Simulation summary

Formula; Space group; System; Functional; Remark; Result; measured
InSi₂HS; #156; -; rev-vdW-DF2; -; formation energy from the elements -0.2 eV per atom; -
LiIBr₂; #12; -; PBEsol; -; average volume per atom 30 Å³ per atom; -
ZnAlInTiO₆; #146; -; PBEsol; -; "polycrystalline transverse sound velocity 3.412 km/s; Debye temperature Θ_D from the average sound velocity 521.0 K"; -
NiPtAl₄; #123; -; LDA; doubtful; frequency of the highest optical mode at Γ in the computed cell 371.7 cm^-1; -
Si2SeS2; Cc; -; N12; -; theoretical band-gap energy 2.2 eV; -
indium gallium zinc oxide; #160; -0.75% uniaxial deformation along [1-100]; TASK; -; theoretical band-gap energy 2.7 eV; unstrained InGaZnO4 (phase not stated): band gap 3.4 eV
CuAu₂AgIn; #156; -; TM; doubtful: it includes the strain energy of another functional's geometry; formation energy from the elements 0.0 eV per atom; -
IrIn₆; #123; -; HSE06; -; theoretical band-gap energy 0.0 eV; -
NiCu; #51; constrained to the PtCu lattice; PBEsol; -; "density of states N(E) averaged over approximately E_F ± 0.2 eV 1.591 states/eV per atom; average electron speed at the Fermi level 1.619 10⁵ m/s; spin polarisation near the Fermi level -64.50 %; maximum local spin moment 0.350 μB"; -
B₂Al₂PAs₃; #8; -; PBEsol; -; formation energy from the elements -0.1 eV per atom; -
Ba2Sr2Ti2Te7Se; P1; at 4 GPa; HSE06; -; theoretical band-gap energy 1.2 eV; -
Nb5Mo3C4; Cm; -; optB88-vdW; doubtful: it includes the strain energy of another functional's geometry; formation energy from the elements -0.4 eV per atom; -
W2IrCo; I4/mmm; -; HSE12s; -; bulk elastic modulus 338 GPa; -
hexagonal GST147; -; +0.8% uniaxial deformation along [1-100]; r²SCAN+rVV10; -; mean lateral strain ε_lat -0.258 %; -
Ti₂AlN MAX phase; -; -; r2SCAN; -; formation energy from the elements -1.3 eV per atom; -
InP; P42/mnm; -; r2SCAN; -; Debye temperature Θ_D from the average sound velocity 256.2 K; InP (F-43m): Debye temperature 422 K (300 K, calorimetric)
CaZnN; #131; -; PBEsol; without LO-TO splitting; ω_max(Γ) 675 cm^-1; -
PN2F5; P1; at 3 GPa; r²SCAN+D3(BJ); doubtful; lowest zone-center optical phonon frequency (negative if imaginary) 51.13 cm^-1; -
ordered Mg₀.₂₅Cd₀.₇₅Te; #156; -; PET-OMat-S (machine-learned potential); -; lowest zone-center optical phonon frequency (negative if imaginary) 23.61 cm^-1; -
CoPt₂NiSi₂; #160; +1.5% equibiaxial strain in (0001); SevenNet-0 (machine-learned potential); doubtful: it relaxed to a cell whose proportions differ from the given one's by over 8%; lowest zone-center optical phonon frequency (negative if imaginary) 62.00 cm^-1; -
Y₂PtP; #38; -; HSE06; -; theoretical band-gap energy 0.0 eV; -
TiAuCl₆; #2; constrained to the ZrAuCl₆ lattice; HSE06+D3(BJ); -; theoretical band-gap energy 0.8 eV; -
ordered Nb₃Te₀.₅Se₀.₅; #200; -; HSE06; -; "longitudinal sound speed in the polycrystalline material 5.735 km/s; polycrystalline transverse sound velocity 3.219 km/s; Debye temperature Θ_D from the average sound velocity 412.0 K"; -
TiCoCuAl; #47; -; LDA; -; "density of states N(E) averaged over approximately E_F ± 0.2 eV 0.796 states/eV per atom; average electron speed at the Fermi level 3.287 10⁵ m/s"; -
Na6S2Se; I4/mmm; -; r2SCAN; -; average volume per atom 24 Å³ per atom; -
FeRu₃Al₄; #123; constrained to the FeNi₃Al₄ lattice; SCAN; -; "density of states N(E) averaged over approximately E_F ± 0.2 eV 0.665 states/eV per atom; spin polarisation near the Fermi level -18.52 %; maximum local spin moment 0.850 μB"; -
SnSO; P21212; on the lattice of PbSO; r2SCAN; -; density of states N(E) averaged over approximately E_F ± 0.4 eV 0.062 states/eV per atom; -
Mg₂Y₃Al; #164; constrained to the Mg₂Y₃In lattice; HSE06; -; theoretical band-gap energy 0.0 eV; -
ordered Sn₀.₂₅Si₀.₇₅; #156; at 1 GPa; HSE06; -; theoretical direct gap E_g,dir 0.717 eV; -
PbSi₇; #146; -; PBEsol; without LO-TO splitting; ω_max(Γ) 471 cm^-1; -
TlBiSTe; R3m; on the lattice of KBiSTe; LMBJ; -; theoretical band-gap energy 1.0 eV; -
Mg2SeTe; R-3m; +1% uniaxial strain along [1-100]; PET-OMat-S (machine-learned potential); -; average volume per atom 24 Å³ per atom; -